First-principles data

At the ωB97X-D3(BJ) level, the gas-phase reaction SiH₂INH₂ + NH₃ → SiH₂(NH₂)₂ + HI shows a Si-N distance (new bond in the first product) of 1.71 Å, a Si-N Mayer bond order (new bond in the first product) of 1.17, a Hirshfeld charge on the Si in the first product of 0.39 e, a H-I distance (new bond in the second product) of 1.61 Å and a H-I Mayer bond order (new bond in the second product) of 0.99.
At the rev-vdW-DF2 on r2SCAN+rVV10 geometries level, one NO molecule in amorphous SiO2 with one OH group to six Si (modelled as Si36O75H6) (at one cell's lowest site, centred 3 Å from the nearest atom of the undisturbed glass, closest contact N to O 3.00 Å) (remark: not checked against measurements; the glass is a bond-switching model; the search can miss sites where the gas takes an electron or reacts) shows a solution energy (from the free gas, negative if bound) of -0.32 eV.
At the RPBE on r2SCAN geometries level, vacancy-mediated migration of iron in TiC (Fm3̄m, no. 225) (C-site substitutional–vacancy pair, vacancy also on the C site) (remark: not checked against measurements; a lower path may be missing; activation energies built on it missed their lab check) shows a migration barrier (in all three dimensions) of 1.80 eV and a top of the highest hop in which the guest moves (above the lowest guest-vacancy pair) of 1.80 eV.
At the rev-vdW-DF2//r2SCAN+rVV10 level, the removal of one surface atom as Mo(g) on initially bare Mo(211), after adsorbing 2.1 S per nm² (0.97 nm² cell) (remark: not checked against measurements; an upper bound; r2SCAN+rVV10's magnetism here may be an artefact) shows a removal energy (at the easiest site found, with any ligands taken from the surface) of 7.54 eV.
At the r2SCAN level, an O atom (bonded to 3 Ga; 3.82 Å from the defect) at an O vacancy with one H 2.4 Å away (charge -1; as H on metal; the missing O was bonded to 4 Ga; the metals nearest to the vacant site are Ga at 1.2 Å, Ga at 1.5 Å, Ga at 3.2 Å, Ga at 3.4 Å and Ga at 3.4 Å) in amorphous Ga₂O₃ (a-Ga₂O₃) (remark: not checked against measurements; a learned potential made the glass; metals trap two of the electrons; without the cell's charged background, about 0.2 eV higher per unit of positive charge; with the core hole its sign may differ) shows an initial-state O 1s binding-energy shift (relative to its element's mean in the defect-free film) of 0.50 eV and an initial-state O 1s binding-energy shift (relative to the same atom without the defect) of -0.02 eV.
According to HSE06 on r2SCAN geometries, As substituting for Ga at the As-core vacancy-type Frank partial dislocation in GaAs (F4̄3m, no. 216) ((111) stacking fault bounded by a 1/3⟨111⟩ partial running along ⟨110⟩, minimum-energy core found, linear defect density 1 per 16.0 Å) (remark: the same calculation in r2SCAN missed its lab check in Si; the clean core has a lower form, which was corrected for) has a binding energy to the dislocation (positive if they attract, Fermi level at mid-gap, charge 0 at the core and +1 in the bulk) of 1.42 eV, a binding energy to the dislocation (positive if they attract, charge +1) of 0.99 eV and a binding energy to the dislocation (positive if they attract, charge 0) of 1.60 eV.
According to HSE06 on r2SCAN geometries, an O atom (bonded to 1 In, 2 Ga and 1 Zn; 3.06 Å from the defect) at interstitial H (charge -1; as H on metal; nearest metals Zn at 1.7 Å, Zn at 1.7 Å, Ga at 2.6 Å, Ga at 3.1 Å and In at 3.3 Å) in In-Ga-Zn oxide (amorphous, 1:4:1 metal atomic ratio) (remark: such values missed their lab check; a learned potential made the glass; usually not the lowest form at this charge) has a quadrupole coupling C_Q of ¹⁷O of 2.62 MHz.
According to rev-vdW-DF2, the sublimation Fe2(StBu)2(NO)4(s) → Fe2(StBu)2(NO)4(g) (C2/m molecular crystal with 1 formula unit in the primitive unit cell) (remark: this method missed its lab check on differences between like compounds) has a change in zero-point energy on sublimation of -3.9 kJ/mol.